DFT results

compound, system, functional, remark, result
MoH2(cyclo[CCHCHCHCH])Cp adsorbed on Si-terminated Mo5Si3(110), -, rev-vdW-DF2, -, longest C-C bond length in the adsorbate 1.47 Å; longest molybdenum-hydrogen bond length in the adsorbate 1.86 Å
c-[CH(CH2CH3)CH2CH2CH2CH2] adsorbed on NiSi2(111) with Si termination, -, rev-vdW-DF2, -, longest C-C bond length in the adsorbate 1.55 Å
Ir(EtCp)(cod) adsorbed on Ir(111) precovered with 5.6 NH per nm², "1.61 nm² cell, cod: 1,5-cyclooctadiene", rev-vdW-DF2, the layer has a lower arrangement that the search missed; the search may have missed a lower arrangement of the layer, longest C-C bond length in the adsorbate 1.54 Å; longest iridium-carbon bond length in the adsorbate 2.29 Å
Al(acac)Cl2 adsorbed on Al/Sc-terminated Al3Sc(111), acac: acetylacetonate, rev-vdW-DF2, -, longest C-C bond length in the adsorbate 1.53 Å; longest carbon-oxygen bond length in the adsorbate 1.51 Å; longest aluminum-chlorine bond length in the adsorbate 2.26 Å
BH2N(C(CH3)(NCH(CH3)2))(CH(CH3)2) bound to the (0001) facet of Co, -, rev-vdW-DF2, -, longest C-C bond length in the adsorbate 1.53 Å
cyclo[CH(SiCl)CHCHCHCH] adsorbed on Co/Si-terminated CoSi(100), -, rev-vdW-DF2, -, longest C-C bond length in the adsorbate 1.52 Å
Ru(Me-amd)2(CO)2 adsorbed on Ru(10-15) precovered with 5.9 CO per nm², "1.69 nm² cell, Me-amd: N,N'-dimethylacetamidinate", rev-vdW-DF2, -, longest C-C bond length in the adsorbate 1.51 Å; longest ruthenium-carbon bond length in the adsorbate 1.96 Å; longest carbon-oxygen bond length in the adsorbate 1.23 Å